Simulation summary

Formula	Symmetry	Case	Functional	Remark	Result
ordered Ba0.5Sr0.5Hf0.5Ti0.5O3	F-43m	-	TPSS	doubtful	hole effective mass (harmonic mean over directions) 1.192 mₑ
NaLaAu4O8	I-4	-	PBE+D3	-	hole effective mass (harmonic mean over directions) 3.637 mₑ
ordered GaP0.4As0.6	R3m	[11-20] axis strained uniaxially by +1.5%	PBEsol	-	hole effective mass (harmonic mean over directions) 0.118 mₑ; total energy per atom referenced to zero strain 1.699 meV per atom; σ (uniaxial, tension positive) 1.763 GPa
YSc2In2N5	Imm2	+2% biaxial strain in the (001) plane	optB88-vdW	-	hole effective mass (harmonic mean over directions) 0.296 mₑ
ordered Mg0.4Cd0.6Te	R3m	[0001] axis strained uniaxially by -1%	r2SCAN	-	hole effective mass (harmonic mean over directions) 0.312 mₑ; total energy per atom referenced to zero strain 0.611 meV per atom; σ (uniaxial, tension positive) -0.499 GPa
La2ScAlO6	P4/mbm	-	PBEsol	doubtful	hole effective mass (harmonic mean over directions) 0.956 mₑ
Pb2SSe	P2/m	-	r2SCAN	doubtful	hole effective mass (harmonic mean over directions) 0.122 mₑ
ScInGa2O6	R3	-	r2SCAN	doubtful	hole effective mass (harmonic mean over directions) 1.983 mₑ
ordered GaSe0.5S0.5	Pmn2_1	-	PBE	-	hole effective mass (harmonic mean over directions) 0.831 mₑ
LaNbO4	Pmn21	-	PBEsol	doubtful	hole effective mass (harmonic mean over directions) 3.200 mₑ
GaBN2	R3m	at 10 gigapascals	r2SCAN	-	hole effective mass (harmonic mean over directions) 0.590 mₑ
ScCdInO4	R3m	at 7.5 gigapascals	PBEsol	-	hole effective mass (harmonic mean over directions) 1.977 mₑ